DFT results

r2SCAN+rVV10 gives Cs2CoVSe4 (space group No. 70) an electron mass (along a) of 3.4 m_e and an electron mass (along c) of 12 m_e.

r2SCAN meta-GGA gives CsRbBiF6 (space group P-31c) an electron mass (in the ab plane) of 2.7 m_e and an electron mass (along c) of 3.0 m_e.

r2SCAN+U predicts that Sr2Mn(PO4)(P2O7) (space group No. 14) has an electron mass (along c) of 1.3 m_e, an electron mass (along b) of 4.1 m_e and an electron mass (normal to the bc plane) of 32 m_e.

r2SCAN+rVV10 gives C16H16HgN2O8S2 (space group P-1) an electron mass (at 18° from [1−1−1]) of 1.9 m_e, an electron mass (at 12° from [101]) of 3.2 m_e and an electron mass (at 13° from [11−1]) of 7.6 m_e.

r2SCAN+U gives Sr2MnNbO6 (space group No. 15) an electron mass (along [10−1]) of 0.44 m_e, an electron mass (along [101]) of 6.3 m_e and an electron mass (along b) of 6.6 m_e.

r2SCAN+rVV10 predicts that Sr5Bi2OS (space group P4/mmm) has an electron mass (in the ab plane) of 0.21 m_e and an electron mass (along c) of 0.97 m_e.

r2SCAN+U+rVV10 predicts that MnTa2F12 (space group P-1) has an electron mass (at 10° from [1−1−1]) of 8.9 m_e, an electron mass (at 19° from b) of 22 m_e and an electron mass (at 26° from the normal to the bc plane) of 34 m_e.

r2SCAN+U gives manganese sesquioxide (space group No. 148) an electron mass (in the ab plane) of 2.9 m_e and an electron mass (along c) of 17 m_e.

r2SCAN meta-GGA predicts that SrIn2SnO6 (space group No. 146) has an electron mass (in the ab plane) of 0.25 m_e and an electron mass (along c) of 0.27 m_e.

r2SCAN meta-GGA gives Th2PON (space group No. 156) an electron mass (in the ab plane) of 1.1 m_e and an electron mass (along c) of 1.2 m_e.

r2SCAN meta-GGA gives Cs2HfW3O12 (space group No. 5) an electron mass (along b) of 2.2 m_e and an electron mass (along a) of 2.7 m_e.

r2SCAN+rVV10 predicts that RbNaPu2Cl8 (space group P2/m) has an electron mass (along b) of 31 m_e.